According to HSE06 on r²SCAN geometries, an O atom (neighbours Zn at 1.95 Å (which has 4 O), Zn at 1.96 Å (3 O), Zn at 2.00 Å (3 O), Zn at 2.02 Å (4 O); 2.86 Å from the defect) at an O vacancy holding one H (charge 0; as H on metal; the missing O was bonded to 5 Zn; nearest metals Zn at 2.0 Å, Zn at 2.2 Å, Zn at 2.2 Å, Zn at 2.4 Å and Zn at 2.5 Å) in amorphous GaZnO_x (Ga/Zn = 1/5) (remark: not checked against measurements; a learned potential made the glass; it may ionize in a larger cell; this form is never the stable one in HSE06) has an isotropic component of the ¹⁷O hyperfine tensor of -89.0 MHz, a principal ¹⁷O hyperfine coupling constant of smallest magnitude of -83.0 MHz, a principal value of A(¹⁷O) with the second-largest magnitude of -83.0 MHz and a largest-magnitude ¹⁷O A-tensor principal component of -102 MHz.

According to HSE06 hybrid DFT, Mg on B's site next to a vacancy of N in BN in F-43m (charge -1, spin 1/2, about Cs symmetry, nucleus: N with 4 B at 1.54 to 1.59 Å, 4.12 Å from the atom with the most spin, mean of 2 alike) has a ¹⁴N principal hyperfine coupling constant (smallest in magnitude) of 6.99 MHz, an intermediate-magnitude principal value of the ¹⁴N hyperfine tensor of 7.04 MHz, a principal ¹⁴N hyperfine coupling constant of largest magnitude of 10.1 MHz and a core-polarization correction to the ¹⁴N Fermi-contact hyperfine coupling of -0.71 MHz.

At the PBEsol on HSE06 geometries level, Si on Hf's site next to W on Hf's site in monoclinic HfO2 in P21/c (charge -1, spin 1/2, about C1 symmetry, nucleus: W with 7 O at 2.04 to 2.18 Å, part of the defect and with the most spin) (remark: may be spin-contaminated) shows a spin density integrated over the atom's Voronoi cell of 1.337 electrons.

According to r²SCAN+rVV10, the reaction Si-O + CH3OH → Si-OCH3 + H-O of one molecule with one Si-O bond in HfSiO4 in the amorphous state (one scissile bond (1.6 Å, chosen for a low TS), attacked Si center bound to 4 O, leaving-group O to 1 Si and 1 Hf at 151° to the scissile bond) (remark: a learned potential made the glass; other bonds change too; the attacked bond doesn't fully break) has a zero-point contribution to the energy of reaction (referenced to the isolated molecule and pristine glass) of 0.09 eV.